crystal	system	method	result
nickeline (NiAs)	-	DFT-LDA	density of states within about 0.2 eV of the Fermi level 0.545 states/eV per atom; mean Fermi velocity 5.570 10⁵ m/s
TiSnSe4	nanosheet	rSCAN	density of states within about 0.2 eV of the Fermi level 0.190 states/eV per atom